We ran DD-r2SCAN on the O self-interstitial (O_{i}) in tetragonal rutile stannic oxide (lowest-energy configuration for each charge state) (remark: the supercell may bias an open shell's anisotropy; not checked against measurements) and found that its lowest diagonal component of the elastic dipole tensor in its principal axes, for charge state +1 and a Fermi level at the valence band edge (positive if it swells the crystal) is -3.4 eV, its elastic dipole tensor, middle principal component, q = +1, E_F at VBM, positive if the defect expands the lattice is 14.8 eV and its largest principal elastic dipole component, q = +1, Fermi level referenced to and set at the VBM (positive sign for lattice dilation) is 24.8 eV.
We ran r2SCAN+rVV10//rev-vdW-DF2 on the elementary step Ta(NH3)Br2(ad) → TaBr2(ad) + NH3(ad) on ε-TaN(10-11) terminated by N atoms (remark: the same calculation in rev-vdW-DF2 missed its lab check) and found that its activation energy from the adsorbed reactant is 0.56 eV.
We ran PBEsol ΔSCF on r2SCAN+rVV10 geometries on a Si atom (in C2H7O2Si; bonded to O and 2 C, and to O of the surface) of the adsorbed product of the step O-SiMe2(NMe2)* + H2O2 → O-SiMe2(OOH)* + HNMe2 (earlier: SiMe2(NMe2)2 binds at O-H and loses NMe2 as HNMe2) on silanol-terminated SiO2 (α-cristobalite, (101) face) with 4.9 single ≡Si–OH sites per nm² (areal coverage of 0.61 per square nanometer) (remark: not checked against measurements; the product may have lower forms) and found that its silicon 2p3/2 binding energy minus that of silicon bonded to 2 nitrogen and 2 carbon atoms in gaseous SiMe2(NMe2)2 is 1.25 eV.
We ran PBE0-D3(BJ)/SMD//B3LYP-D4 on the aqueous oxidation of the Si-Si bond of SiH(OSiH3)(SiH3)-SiH3 (a cluster model of silicon's native oxide) by H2O2 (explicit solvation by 3 extra waters, 1 molar etchant, oxidation in more than one elementary step) (remark: this method missed its lab check; in ωB97M-V/SMD it lies below a neighboring minimum, so is no barrier from that side) and found that its ΔG_TS1 vs. isolated reactants (Si–O bond making plus 2 H transfers, T = 25 °C) is 69.6 kJ mol⁻¹.
We ran RPBE on Au on Ti's site next to a vacancy of Ti in C54 TiSi2 (Fddd) (in the lowest form on its migration path) (remark: a rival form or path lies close; not checked against measurements) and found that its Ω_rel is 0.1 Å^3.
When Ir–ligand bond breaking in Ir(CH3C(O)CHC(CH2)O)(CO)2* to produce Ir(CO)2* + CH3C(O)CHC(CH2)O* on the Al/Ir-terminated IrAl(110) slab is calculated with rev-vdW-DF2 (remark: this method missed its lab check), the activation energy from the adsorbed reactant is 1.03 eV.
When NO adsorbed on the (0001) face of ruthenium with an existing adlayer of 1.9 EtCp/nm² (periodic surface cell of 1.59 square nanometres) is calculated with r2SCAN+rVV10//rev-vdW-DF2 (remark: the same calculation in rev-vdW-DF2 missed its lab check on clean surfaces), the chemisorption or physisorption energy (negative if bound) is -3.00 eV.
We ran LAK + Landauer transport on the Σ5 (210)[001] symmetric tilt grain boundary in bcc Ta (remark: the same calculation in r2SCAN missed its lab check; may include another fault beside the boundary; may depend on the cell's size) and found that its specific resistance (resistance × area) is 1.37 fΩ m², its electron reflection coefficient R (mean) is 69.4 % and its conductance per area from the Landauer formula is 0.5075 ×10¹⁵ S/m².
We ran r2SCAN-D4/SMD//B3LYP-D4 on the aqueous cleavage of the Si-H bond of SiH(SiH3)2-H (a cluster model of silicon) by water (helped by HF) (3 further explicit waters, etchant at 1 mol/L, associative path) (remark: this method missed its lab check) and found that its effective activation Gibbs energy at 25 °C (maximum rise above the lowest preceding minimum, reactants included) is 127.0 kJ mol⁻¹ and its common logarithm of the transition-state theory (TST) rate per bond per second in 1 molar etchant at 25 °C is -9.5.
We ran r2SCAN meta-GGA on the O-site N dopant in amorphous InGaZnO (In/Ga/Zn = 10/1/1) (O site originally coordinated by four In atoms at 2.09, 2.15, 2.26 and 2.42 Å) (remark: a learned potential made the glass; not checked against measurements, and a related check on crystals missed; a single hole may be bound too weakly; one site in one model; includes a lasting rearrangement of the glass) and found that its donor ionization energy (+/0) is 0.36 eV and its (+/0) CTL above the VBM is 0.67 eV.
When an isolated Ru⁰–Te⁰ atom pair (for the lowest-energy unrestricted determinant found) is calculated with scalar-relativistic CCSD(T) (remark: unlike r2SCAN's), the net number of unpaired spins at a separation of 1.8 Å is 0.00.
We ran transition-state theory on r2SCAN+rVV10 on the reaction [C2H3O2]* + Mo(PhEt)2 → [C2H3O2]Mo(PhEt)* + PhEt (Mo(PhEt)2 = bis(ethylbenzene)molybdenum) at a full inhibitor layer of acetic acid (bound by AcOH → C2H3O2* + ½ H2; 7.4 per nm²), less one molecule per cell, on bare (110) face of tungsten (supercell area 1.48 nm², p_gas = 10 Pa) (remark: not checked against measurements; from a constrained structure, not a true saddle; the top may be a constrained point on the way into the layer; the true top may be higher; with estimated vibrations) and found that its log10 of the prefactor of the reaction from the adsorbed state in s⁻¹ at 250 °C is 11.6 and its log10 of the forward rate constant from the adsorbed state (s⁻¹) at 250 °C is -17.1.
When the aqueous cleavage of the W-O bond of WO2(OH)-OWO2OH (a cluster model of WO3) by OH⁻ (6 further explicit waters, etchant at 1 mol/L, hydrolysis) is calculated with ωB97M-V/SMD//B3LYP-D4 (remark: this method missed its lab check; includes the metal's uptake of water; the metal may hold too few waters; forms with a further bridge, which can be much lower, were left out), the electronic energy of the pre-reaction complex with respect to the separated reactants is -180.9 kJ mol⁻¹, the electronic activation energy ΔE‡ for breaking the W–O bond, referenced to infinitely separated reactants is -156.4 kJ mol⁻¹ and the electronic energy of the product complex relative to the isolated reactants is -170.7 kJ mol⁻¹.
We ran PBE0-D3(BJ) on the gas-phase reaction Zn(iPr-amd)(C2H5) → Zn(C2H5) + iPr-amd (iPr-amd: N,N'-diisopropylacetamidinate) (remark: not checked against measurements) and found that its reaction enthalpy at 298 K is 344.7 kJ mol⁻¹ and its entropy change of the reaction at 298 K and 1 bar is 191 J/(mol K).
When the gas-phase reaction Nb(NEt2)5 + H2O → Nb(NEt2)4(OH) + HNEt2 is calculated with PBE0-D3(BJ) (remark: not checked against measurements; the barrier from the reactants' complex may be much higher), the ΔH‡ (298 K), one step, relative to separated reactants is 7.7 kJ mol⁻¹ and the activation entropy at 298 K and 1 bar for a single step, relative to separated reactants is -167 J/(mol K).
When P42/nmc tetragonal ZrO2:(Ga,F), Ga on 12.5% of cation sites, F on 6.25% of anion sites (fully relaxed, single Zr28Ga4O60F4 SQS) is calculated with HSE06 on r2SCAN+rVV10 geometries (remark: not checked against measurements), the theoretical E_g (counting any defect levels) is 5.71 eV.